DFT results

Compound & Symmetry & System & Method & Result & observed \\
\hline
Al4PAs2Sb & R3m, #160 & ε_[0001] = +0.5%, uniaxial & PBEsol & softest optical mode frequency at q = 0 (negative if unstable) 47.46 1/cm & - \\
ordered Mg0.75Cd0.25 & Pm-3m, #221 & ε_[001] = +2.4%, uniaxial & PBEsol & softest optical mode frequency at q = 0 (negative if unstable) 116.0 1/cm & - \\
ZrPtS4 & P2/m, #10 & - & PBE+D3(BJ) & softest optical mode frequency at q = 0 (negative if unstable) -119.7 1/cm & - \\
MnFePt6 & Fm-3m, #225 & - & PET-OMat-S (machine-learned potential) & softest optical mode frequency at q = 0 (negative if unstable) 59.89 1/cm & - \\
K4Br3Cl & Im-3m & - & MACE-MPA-0 (machine-learned potential) & softest optical mode frequency at q = 0 (negative if unstable) -32.79 1/cm & - \\
PdFe2Co & P3m1, #156 & - & MACE-MPA-0 (machine-learned potential) & softest optical mode frequency at q = 0 (negative if unstable) 72.33 1/cm & - \\
LiBaBi & P-62m, #189 & ε_[0001] = +1%, uniaxial & PBE+D3 & softest optical mode frequency at q = 0 (negative if unstable) 43.44 1/cm & - \\
ZrNi3 & Pm-3m & - & AM05 & softest optical mode frequency at q = 0 (negative if unstable) 160.4 1/cm & - \\
InC6 & P6/mmm, #191 & - & PET-OMat-S (machine-learned potential) & softest optical mode frequency at q = 0 (negative if unstable) -93.85 1/cm & - \\
Si2CGe & I-42d, #122 & (001) biaxial strain, ε∥ = +2%, ε⊥ = 0 & r2SCAN & softest optical mode frequency at q = 0 (negative if unstable) 164.4 1/cm & - \\
K2TaNbO6 & P4/mmm, #123 & ε_[100] = +4.5%, uniaxial & r²SCAN+SOC & softest optical mode frequency at q = 0 (negative if unstable) -364.7 1/cm & - \\
ringwoodite (Mg2SiO4) & - & ε_[110] = -1.6%, uniaxial & PBEsol & softest optical mode frequency at q = 0 (negative if unstable) 199.3 1/cm; direction-averaged optical dielectric constant 3.054; orientationally averaged refractive index in the long-wavelength limit 1.748 & unstrained Mg2SiO4 (forsterite): refractive index = 1.67 (at 589 nm, single value for birefringent crystal) \\
InGaPAs & Pmm2, #25 & - & PBE & softest optical mode frequency at q = 0 (negative if unstable) 66.43 1/cm & - \\
ordered CdSe0.25Te0.75 & P3m1, #156 & (0001) biaxial strain, ε∥ = +2%, ε⊥ = 0 & bond-order (force field) & softest optical mode frequency at q = 0 (negative if unstable) 34.43 1/cm & - \\
CuPtNiGa & F-43m & - & MACE-MPA-0 (machine-learned potential) & softest optical mode frequency at q = 0 (negative if unstable) 124.1 1/cm & - \\
AgCuIn4 & I422 & - & PBEsol & softest optical mode frequency at q = 0 (negative if unstable) 62.65 1/cm & - \\
hexagonal close-packed Re & - & (11-20) biaxial strain, ε∥ = +3%, ε⊥ = 0 & EAM (force field) & softest optical mode frequency at q = 0 (negative if unstable) 121.4 1/cm & - \\
HfMoSe5 & I4mm, #107 & - & PET-MAD-S 1.6 (machine-learned potential) & softest optical mode frequency at q = 0 (negative if unstable) -47.13 1/cm & - \\
Ta2Ag & I4/mcm, #140 & - & PBE & softest optical mode frequency at q = 0 (negative if unstable) -36.17 1/cm & - \\
ordered Ge0.375Si0.625 & Cm, #8 & - & LDA & softest optical mode frequency at q = 0 (negative if unstable) 75.76 1/cm & - \\
Sc2AlN3 & P-3m1 & at 3 GPa & SevenNet-l3i5 (machine-learned potential) & softest optical mode frequency at q = 0 (negative if unstable) 157.5 1/cm & - \\
GaSe & - & isolated sheet, in-plane strain: +2.4%, biaxial & PBE & softest optical mode frequency at q = 0 (negative if unstable) 53.72 1/cm & - \\
ordered Ge2.5Si0.5N4 & I-4, #82 & - & PBEsol & softest optical mode frequency at q = 0 (negative if unstable) 153.5 1/cm; direction-averaged optical dielectric constant 5.534; orientationally averaged refractive index in the long-wavelength limit 2.353; optical anisotropy Δn (ne − no) -0.003 & - \\
tetragonal SrC2 & - & ε_[001] = +3%, uniaxial & PET-OMat-S (machine-learned potential) & softest optical mode frequency at q = 0 (negative if unstable) 175.9 1/cm & - \\